Simulation summary

A pair made of a Ca dopant on a Zr site and a Ta dopant on a Zr site in m-zirconia (charge -1, atom: O with 1 Ta at 1.86 Å, 1 Zr at 2.16 Å and 1 Ca at 2.26 Å, 1.9 Å from the defect) was studied in DFT-r2SCAN, where its QTAIM atomic charge of O in the ground state equals -1.21 e and its defect-induced change in the Bader charge on oxygen equals 0.09 e.
A pair made of an Al dopant on an Y site and an O self-interstitial in bixbyite yttrium oxide (Y site (6 × O, 2.25–2.33 Å), q = -2) was studied in DFT-r2SCAN, where its Bader effective charge of an individual O atom at a distance of 3.6 Å from the defect center equals -1.44 e, its Bader effective charge of an individual Y atom at a distance of 3.8 Å from the defect center equals 2.19 e, its Bader effective charge of an individual Y atom at a distance of 3.9 Å from the defect center equals 2.19 e, its Bader effective charge of an individual O atom at a distance of 3.9 Å from the defect center equals -1.44 e, its Bader effective charge of an individual O atom at a distance of 4.3 Å from the defect center equals -1.43 e and its Bader effective charge of an individual Y atom at a distance of 5.1 Å from the defect center equals 2.20 e.
An O atom (bonded to C) of intact adsorbed CO on aminated monoclinic HfO2(001), with 3.8 bridging NH2 and 3.8 bridging OH per nm² (coverage 0.95 per nm²) was studied in r2SCAN on r2SCAN+rVV10 geometries (remark: the surface is metastable, as it has a lower form), where its atoms-in-molecules (AIM) charge on O in the ground state equals -1.13 e.
Within r2SCAN on r2SCAN+rVV10 geometries, a surface O atom (bonded to H and 2 Zn; accepting an H bond from O; 0.1 Å above the adsorbate-free surface's top heavy atom) beside the adsorbed product of the step O-H* + Ta(NMe2)5 → O-Ta(NMe2)4* + HNMe2 on hydroxylated wurtzite ZnO(0001), with 5.6 bridging OH per nm² (coverage 0.92 per nm²) (remark: the slab has an unscreened polarization field; the product may have lower forms) is found to have an atoms-in-molecules (AIM) charge on O in the ground state of -1.27 e and a Bader atomic charge q(O) in the core-hole final state, hole charge counted of -0.84 e.
A surface O atom (bonded to H and 2 Ti, and to Ti of the adsorbate; 1.2 Å below the adsorbate-free surface's top heavy atom) beside the adsorbed product of the step O-Ti(OEt)3* + H2O → O-Ti(OH)(OEt)2* + EtOH (earlier: Ti(OEt)4 monomer binds at O-H and loses OEt as EtOH) on hydroxylated anatase TiO2(001), with 4.7 terminal OH per nm² (coverage 0.78 per nm²) was studied in r2SCAN on r2SCAN+rVV10 geometries (remark: the real surface's full reconstruction is left out; the product may have lower forms), where its atoms-in-molecules (AIM) charge on O in the ground state equals -1.32 e and its Bader atomic charge q(O) in the core-hole final state, hole charge counted equals -1.03 e.
La on Al's site next to Y on Al's site in alpha-Al2O3 (R-3c) (charge 0) was studied in DFT-r2SCAN, where its mean Bader charge on 2 O atoms at 3.0 Å from the defect centre equals -1.62 e, its Bader effective charge of an individual O atom at a distance of 3.3 Å from the defect center equals -1.67 e, its Bader effective charge of an individual O atom at a distance of 3.5 Å from the defect center equals -1.58 e, its Bader charge on a single O atom at 3.6 Å from the defect centre, the lower of 2 distinct values there equals -1.68 e, its 2-atom average QTAIM charge for the higher-valued of 2 kinds of O site 3.6 Å from the defect centre equals -1.61 e and its Bader effective charge of an individual O atom at a distance of 4.1 Å from the defect center equals -1.62 e.
A surface O atom (bonded to H and 3 La; donating an H bond to F; 0.2 Å below the adsorbate-free surface's top heavy atom) beside reacted ClF3 (split into ClF2 (on La) and F (on La)) on La₂O₃(0001) (hexagonal, hydroxylated, 10.0 OH/nm²) (coverage 0.83 × 10¹⁴ cm⁻²) was studied in r2SCAN on r2SCAN+rVV10 geometries (remark: one of several forms of this termination; the surface is metastable, as it has a lower form; other products may be lower; a little less sure, as it converged slowly), where its Bader atomic charge q(O) in the core-hole final state, hole charge counted equals -0.85 e.
A surface O atom (bonded to 2 Si, and to Zr of the adsorbate; 0.6 Å below the adsorbate-free surface's top heavy atom) beside intact adsorbed ZrCp(NMe2)3 on dried a-SiO₂ with strained, exposed Si atoms and 1.4 free OH groups per nm² (coverage 0.69 × 10¹⁴ cm⁻²) was studied in r2SCAN on r2SCAN+rVV10 geometries (remark: one small patch, and a learned potential made the glass; the surface is metastable, as it has a lower form; partly dissociated, with a bond stretched by over 18%; at best metastable, as a reacted form is lower), where its atoms-in-molecules (AIM) charge on O in the ground state equals -1.51 e and its Bader atomic charge q(O) in the core-hole final state, hole charge counted equals -0.91 e.
Within DFT-r2SCAN, a pair made of a Ca dopant on a Ga site and a Zr dopant on a Ga site in monoclinic gallium oxide (Ga site (6 × O, 1.94–2.07 Å), q = 0) is found to have a Bader effective charge of an individual O atom at a distance of 1.4 Å from the defect center of -1.31 e, a Bader effective charge of an individual O atom at a distance of 1.6 Å from the defect center of -1.34 e, a mean Bader charge on 2 O atoms at 2.6 Å from the defect centre of -1.33 e, a mean Bader charge on 2 O atoms at 2.7 Å from the defect centre of -1.33 e, a Bader effective charge of an individual O atom at a distance of 3.4 Å from the defect center of -1.31 e and a Bader effective charge of an individual O atom at a distance of 3.5 Å from the defect center of -1.34 e.